{"compound": "monoclinic Mg-Pt-Au compound Mg4Pt2Au3", "space_group": "C2/m", "method": "r²SCAN", "volume [Å³/atom]": 16.6}
{"compound": "hexagonal Mg-Ti-Zn compound Mg14TiZn", "space_group": "P-6m2", "method": "r²SCAN", "logarithmic volume derivative of the magnetic moment": 0.75, "bulk modulus B [GPa]": 43.4}
{"compound": "cubic Mg-Ta-Os-Al compound MgTaOsAl", "space_group": "F-43m", "method": "r²SCAN shifted to the HSE06 gap", "static index of refraction (electronic only)": 4.47, "high-frequency dielectric constant": 20.0, "index of refraction at 589 nm": 6.49, "optical absorption edge at 1 μm⁻¹ (direct transitions only) [eV]": 1.83, "calculated E_onset − E_g [eV]": 0.77, "optical absorption edge at 10 μm⁻¹ (direct transitions only) [eV]": 1.88}
{"compound": "Gd2MgO2Se2", "space_group": "P42/nmc", "method": "r²SCAN", "average spin moment m_s per Gd site including the moments it induces [μ_B]": 7}